First-principles data

vacancy-compensated Sc-doped Pca2₁ HfO2, Sc on 18.8% of cation sites and vacancies on 4.69% of O sites (no applied stress, random alloy modelled by one Hf26Sc6O61 SQS, single-domain, axis convention: 1 the longest axis, 3 parallel to P on the fluorite-referenced branch) was studied in DFT (LDA) (remark: not checked against measurements; the polar phase is strongly distorted; a more distorted form of the stress-free polar phase is lower), where its elastic stiffness constant C11 equals 296 GPa, its elastic stiffness constant C22 equals 417 GPa, its elastic stiffness constant C33 equals 424 GPa, its elastic stiffness constant C23 equals 134 GPa, its elastic stiffness constant C13 equals 92 GPa and its elastic stiffness constant C12 equals 124 GPa. polar orthorhombic (Pca21) Hf0.5Zr0.5O2 with Ca on 3.12% of the cation sites and compensating vacancies on 1.56% of the O sites ((001) film at -3% biaxial strain, one quasi-random Zr16Hf15CaO63 cell, single domain, axis 1 the long one and 3 along the polarization as counted from fluorite) was studied in DFT-PBEsol (remark: not checked against measurements), where its elastic stiffness constant C11 equals 440 GPa, its elastic stiffness constant C22 equals 374 GPa, its elastic stiffness constant C33 equals 416 GPa, its elastic stiffness constant C23 equals 157 GPa, its elastic stiffness constant C13 equals 151 GPa and its elastic stiffness constant C12 equals 216 GPa. vacancy-compensated Al-doped Pca2₁ HfO2, Al on 12.5% of cation sites and vacancies on 3.12% of O sites (Hf28Al4O62 SQS (one configuration), (001) film, in-plane strain +2% biaxial, single domain, long axis labelled 1, polarization axis labelled 3 with its sense taken from the fluorite parent) was studied in DFT (LDA) (remark: not checked against measurements; a more distorted form of the stress-free polar phase is lower), where its elastic stiffness constant C11 equals 248 GPa, its elastic stiffness constant C22 equals 358 GPa, its elastic stiffness constant C33 equals 325 GPa, its elastic stiffness constant C23 equals 122 GPa, its elastic stiffness constant C13 equals 79 GPa and its elastic stiffness constant C12 equals 94 GPa. Pca2₁ ZrO2 with Ga on 12.5% and Ta on 12.5% of the cation sites (no applied stress, random alloy modelled by one Zr24Ga4Ta4O64 SQS, single-domain, axis convention: 1 the longest axis, 3 parallel to P on the fluorite-referenced branch) was studied in DFT-PBEsol (remark: not checked against measurements; linear only in small strains), where its elastic stiffness constant C11 equals 245 GPa, its elastic stiffness constant C22 equals 330 GPa, its elastic stiffness constant C33 equals 354 GPa, its elastic stiffness constant C23 equals 115 GPa, its elastic stiffness constant C13 equals 69 GPa and its elastic stiffness constant C12 equals 83 GPa.